Simulation summary

At the HSE06 hybrid DFT level, In on Ge's site next to Sb on Ge's site in diamond-cubic Ge in Fd-3m (in its lowest form at each charge) shows a formation energy relative to the unstrained crystal at -1.5% hydrostatic volume strain, defect charge 0 of 152 meV, a formation energy relative to the unstrained crystal at +1.5% hydrostatic volume strain, defect charge 0 of -147 meV, a strain-induced change in formation energy of the defect in charge state 0, most favourable orientation, (001) biaxial strain of -2% of 262 meV, a strain-induced change in formation energy of the defect in charge state 0, most favourable orientation, (001) biaxial strain of +2% of -257 meV, a ΔE$_{form}$ (-1% strain, uniaxial stress ∥ [110], q = 0, most stable orientation) of 60 meV and a ΔE$_{form}$ (+1% strain, uniaxial stress ∥ [110], q = 0, most stable orientation) of -67 meV.
According to HSE06 hybrid DFT, the H interstitial next to Hf incorporated on the Al sublattice (H$_{i}$–Hf$_{Al}$) in wurtzite AlN in No. 186 (charge-state-specific ground-state geometry) (remark: not checked against measurements) has a formation energy relative to the unstrained crystal at -1.5% hydrostatic volume strain, defect charge 0 of 220 meV, a formation energy relative to the unstrained crystal at +1.5% hydrostatic volume strain, defect charge 0 of -213 meV, an E$_{form}$(ε$_{biax}$ = -2%) − E$_{form}$(ε$_{biax}$ = 0), (001) plane, q = 0 of 438 meV, an E$_{form}$(ε$_{biax}$ = +2%) − E$_{form}$(ε$_{biax}$ = 0), (001) plane, q = 0 of -455 meV, a ΔE$_{form}$ (-1% strain, uniaxial stress ∥ [100], q = 0, most stable orientation) of 59 meV and a ΔE$_{form}$ (+1% strain, uniaxial stress ∥ [100], q = 0, most stable orientation) of -91 meV.
According to HSE06 hybrid DFT, the F interstitial next to Ti incorporated on the Si sublattice (F$_{i}$–Ti$_{Si}$) in 4H-SiC (charge-state-specific ground-state geometry) (remark: not checked against measurements) has a variation in defect formation energy with Fermi level at the top of the valence band, charge state -1, isotropic volume change of -1.5% of 307 meV, a variation in defect formation energy with Fermi level at the top of the valence band, charge state -1, isotropic volume change of +1.5% of -298 meV, a formation energy at -2% (001) biaxial strain relative to the unstrained crystal, charge state -1, Fermi level at the valence band maximum of 652 meV, a formation energy at +2% (001) biaxial strain relative to the unstrained crystal, charge state -1, Fermi level at the valence band maximum of -832 meV, a ΔE$_{form}$ (-1% strain, uniaxial stress ∥ [100], q = -1, E$_{F}$ at VBM, most stable orientation) of 69 meV and a ΔE$_{form}$ (+1% strain, uniaxial stress ∥ [100], q = -1, E$_{F}$ at VBM, most stable orientation) of -188 meV.
At the HSE06 hybrid DFT level, Mn incorporated on the Ga sublattice next to Be incorporated on the Ga sublattice (MnGa–BeGa) in wurtzite GaN (charge-state-specific ground-state geometry) (remark: not checked against measurements) shows a variation in defect formation energy with Fermi level at the top of the valence band, charge state +1, isotropic volume change of -1.5% of -142 meV, a variation in defect formation energy with Fermi level at the top of the valence band, charge state +1, isotropic volume change of +1.5% of 127 meV, a formation energy at -2% (001) biaxial strain relative to the unstrained crystal, charge state +1, Fermi level at the valence band maximum of -374 meV, a formation energy at +2% (001) biaxial strain relative to the unstrained crystal, charge state +1, Fermi level at the valence band maximum of 444 meV, a ΔE$_{form}$ (-1% strain, uniaxial stress ∥ [100], q = +1, E$_{F}$ at VBM, most stable orientation) of -26 meV and a ΔE$_{form}$ (+1% strain, uniaxial stress ∥ [100], q = +1, E$_{F}$ at VBM, most stable orientation) of 86 meV.